Relaxed structures from a DFT study of the recoil ejection of Pt from the surface of bare Pt(100)

They can include metastable forms, forms that only their symmetry keeps from distorting, and reference structures, such as a clean host or a free molecule. Many lattices were held, and may come from another functional. Learned potentials proposed many of the starting structures, and made any amorphous part.

A slab (80 Pt atoms), relaxed in r2SCAN with the first 32 atoms held:
80
Lattice="11.1024 0 0 0 11.1024 0 0 0 21.9" pbc="T T F"
Pt 1.388 1.388 2
Pt 4.163 1.388 2
Pt 6.939 1.388 2
Pt 9.715 1.388 2
Pt 1.388 4.163 2
Pt 4.163 4.163 2
Pt 6.939 4.163 2
Pt 9.715 4.163 2
Pt 1.388 6.939 2
Pt 4.163 6.939 2
Pt 6.939 6.939 2
Pt 9.715 6.939 2
Pt 1.388 9.715 2
Pt 4.163 9.715 2
Pt 6.939 9.715 2
Pt 9.715 9.715 2
Pt 0 0 3.963
Pt 2.776 0 3.963
Pt 5.551 0 3.963
Pt 8.327 0 3.963
Pt 0 2.776 3.963
Pt 2.776 2.776 3.963
Pt 5.551 2.776 3.963
Pt 8.327 2.776 3.963
Pt 0 5.551 3.963
Pt 2.776 5.551 3.963
Pt 5.551 5.551 3.963
Pt 8.327 5.551 3.963
Pt 0 8.327 3.963
Pt 2.776 8.327 3.963
Pt 5.551 8.327 3.963
Pt 8.327 8.327 3.963
Pt 1.388 1.388 5.931
Pt 4.163 1.388 5.931
Pt 6.939 1.388 5.931
Pt 9.715 1.388 5.931
Pt 1.388 4.163 5.931
Pt 4.163 4.163 5.931
Pt 6.939 4.163 5.931
Pt 9.715 4.163 5.931
Pt 1.388 6.939 5.931
Pt 4.163 6.939 5.931
Pt 6.939 6.939 5.931
Pt 9.715 6.939 5.931
Pt 1.388 9.714 5.931
Pt 4.163 9.714 5.931
Pt 6.939 9.714 5.931
Pt 9.715 9.714 5.931
Pt 0 0 7.906
Pt 2.776 0 7.904
Pt 5.551 0 7.906
Pt 8.327 0 7.904
Pt 0 2.776 7.904
Pt 2.776 2.776 7.903
Pt 5.551 2.776 7.904
Pt 8.327 2.776 7.903
Pt 0 5.551 7.906
Pt 2.776 5.551 7.904
Pt 5.551 5.551 7.906
Pt 8.327 5.551 7.904
Pt 0 8.327 7.904
Pt 2.776 8.327 7.903
Pt 5.551 8.327 7.904
Pt 8.327 8.327 7.903
Pt 1.388 1.388 9.842
Pt 4.163 1.388 9.842
Pt 6.939 1.388 9.843
Pt 9.715 1.388 9.843
Pt 1.388 4.163 9.842
Pt 4.163 4.163 9.842
Pt 6.939 4.163 9.843
Pt 9.715 4.163 9.843
Pt 1.388 6.939 9.842
Pt 4.163 6.939 9.842
Pt 6.939 6.939 9.843
Pt 9.715 6.939 9.843
Pt 1.388 9.715 9.842
Pt 4.163 9.715 9.843
Pt 6.939 9.715 9.843
Pt 9.715 9.715 9.843
